DFT results

loss of I⁻ from GaClI on gas-phase electron attachment to leave neutral GaCl
functional: ωB97M-V//ωB97X-D3(BJ)
remark: not checked against measurements
thermodynamic energy threshold E_thr at 0 K: -2.17 eV

the gas-phase ion-pair formation e⁻ + RuI4 → RuI3⁺ + I⁻ + e⁻
functional: CCSD(T)//ωB97X-D3(BJ)
remark: not checked against measurements; a ground state's spin is unsure
thermodynamic energy threshold E_thr at 0 K: 7.20 eV

gas-phase dissociative ionization e⁻ + InMe2(NHtBu) → InMe(NHtBu)⁺ + CH3 + 2 e⁻
functional: B2GP-PLYP-D3(BJ)//ωB97X-D3(BJ)
remark: not checked against measurements
thermodynamic energy threshold E_thr at 0 K: 8.48 eV

process HfBr(g) + e⁻ → Hf⁺(g) + Br(g) + 2e⁻
functional: ωB97M-V//ωB97X-D3(BJ)
remark: not checked against measurements; includes a large, rough spin-orbit shift; spin-contaminated; an atom's spin-orbit lowering may be too small
thermodynamic energy threshold E_thr at 0 K: 10.72 eV